Crystal & Symmetry & Theory & Shear modulus (Hill average) [GPa] & Young's modulus (Hill average) [GPa] & Poisson's ratio (Hill average) & Longitudinal speed of sound in a polycrystal [km/s] & Transverse speed of sound in a polycrystal [km/s] & Elastic Debye temperature [K] \\
\hline
Nb2CoAl3 & Cmmm & MACE-MPA-0 (machine-learned potential) & 54.73 & 147.7 & 0.349 & 6.346 & 3.055 & 411.2 \\